Simulation summary

According to r2SCAN shifted to the HSE06 gap, Eu6Mg7H26 (C2/m) has a long-wavelength refractive index of 2.17, an electronic dielectric constant of 4.70, a refractive index at 589 nm of 2.51, a Δn(λ → ∞) of 0.014, a double refraction for 589 nm light of 0.061 and a direct absorption onset at α = 1 μm⁻¹ of 2.22 eV. At the r2SCAN shifted to the HSE06 gap with spin–orbit coupling level, Cs2AgAsI6 (Fm-3m) shows a long-wavelength refractive index of 2.84, an electronic dielectric constant of 8.07, a refractive index at 589 nm of 3.81, a direct absorption onset at α = 1 μm⁻¹ of 1.54 eV, a calculated absorption onset relative to the band gap of 0.84 eV and a direct absorption onset at α = 10 μm⁻¹ of 1.81 eV. At the r2SCAN shifted to the HSE06 gap level, Ba4MnPu3O12 (Fmm2) shows a long-wavelength refractive index of 2.21, an electronic dielectric constant of 4.90, a refractive index at 589 nm of 2.35, a Δn(λ → ∞) of 0.144, a double refraction for 589 nm light of 0.180 and a direct absorption onset at α = 1 μm⁻¹ of 2.63 eV. According to r2SCAN+rVV10 shifted to the HSE06 gap, Ba4H4ICl3 (P4mm) has a long-wavelength refractive index of 1.89, an electronic dielectric constant of 3.56, a refractive index at 589 nm of 1.93, a Δn(λ → ∞) of 0.009, a double refraction for 589 nm light of 0.008 and an Abbe's number of 29. According to r2SCAN+rVV10 shifted to the HSE06 gap, SnP2O6 (Pbca) has a long-wavelength refractive index of 1.71, an electronic dielectric constant of 2.91, a refractive index at 589 nm of 1.73, a Δn(λ → ∞) of 0.034, a double refraction for 589 nm light of 0.041 and an Abbe's number of 36. According to r2SCAN shifted to the HSE06 gap, Ca2Sb2O6(O2) (P-1) has a long-wavelength refractive index of 1.77, an electronic dielectric constant of 3.12, a refractive index at 589 nm of 1.79, a Δn(λ → ∞) of 0.106, a double refraction for 589 nm light of 0.112 and an Abbe's number of 44. According to r2SCAN shifted to the HSE06 gap, CsCl-type CsAu has a long-wavelength refractive index of 2.44, an electronic dielectric constant of 5.95, a refractive index at 589 nm of 2.96, a direct absorption onset at α = 1 μm⁻¹ of 1.84 eV, a calculated absorption onset relative to the band gap of 0.67 eV and a direct absorption onset at α = 10 μm⁻¹ of 2.29 eV. At the r2SCAN shifted to the HSE06 gap level, Li2CuO2 (Immm) shows a long-wavelength refractive index of 1.86, an electronic dielectric constant of 3.46, a refractive index at 589 nm of 1.91, a Δn(λ → ∞) of 0.224, a double refraction for 589 nm light of 0.260 and an Abbe's number of 22. According to r2SCAN shifted to the HSE06 gap, NaBe2In3F8 (P-3m1) has a long-wavelength refractive index of 1.81, an electronic dielectric constant of 3.28, a refractive index at 589 nm of 1.88, a Δn(λ → ∞) of 0.020, a double refraction for 589 nm light of 0.026 and an Abbe's number of 16. According to r2SCAN shifted to the HSE06 gap, RaGa2Sb2O7 (R32) has a long-wavelength refractive index of 1.83, an electronic dielectric constant of 3.35, a refractive index at 589 nm of 1.87, a Δn(λ → ∞) of 0.070, a double refraction for 589 nm light of 0.085 and an Abbe's number of 26. According to r2SCAN+rVV10 shifted to the HSE06 gap, TaMoS4 (Pm) has a long-wavelength refractive index of 4.93, an electronic dielectric constant of 24.3, a refractive index at 589 nm of 2.99, a Δn(λ → ∞) of 2.093, a double refraction for 589 nm light of 0.856 and a direct absorption onset at α = 1 μm⁻¹ of 0.74 eV. At the r2SCAN+rVV10 shifted to the HSE06 gap level, In2PaI4Cl2 (C2/m) shows a long-wavelength refractive index of 2.07, an electronic dielectric constant of 4.27, a refractive index at 589 nm of 2.13, a Δn(λ → ∞) of 0.071, a double refraction for 589 nm light of 0.085 and an Abbe's number of 22. According to r2SCAN shifted to the HSE06 gap with spin–orbit coupling, Na2PbUO6 (R3) has a long-wavelength refractive index of 2.15, an electronic dielectric constant of 4.61, a refractive index at 589 nm of 2.26, a Δn(λ → ∞) of 0.007, a double refraction for 589 nm light of 0.010 and a direct absorption onset at α = 1 μm⁻¹ of 2.90 eV. At the r2SCAN shifted to the HSE06 gap with spin–orbit coupling level, LiBaBiS3 (Pnma) shows a long-wavelength refractive index of 2.86, an electronic dielectric constant of 8.16, a refractive index at 589 nm of 3.27, a Δn(λ → ∞) of 0.298, a double refraction for 589 nm light of 0.444 and a direct absorption onset at α = 1 μm⁻¹ of 1.69 eV. According to r2SCAN shifted to the HSE06 gap, UOS (P213) has a long-wavelength refractive index of 2.63, an electronic dielectric constant of 6.92, a refractive index at 589 nm of 3.00, a direct absorption onset at α = 1 μm⁻¹ of 2.35 eV, a calculated absorption onset relative to the band gap of 0.00 eV and a direct absorption onset at α = 10 μm⁻¹ of 2.44 eV. At the r2SCAN+U shifted to the HSE06 gap level, ZnMnTa2O8 (C2) shows a long-wavelength refractive index of 2.27, an electronic dielectric constant of 5.17, a refractive index at 589 nm of 2.37, a Δn(λ → ∞) of 0.084, a double refraction for 589 nm light of 0.101 and an Abbe's number of 16.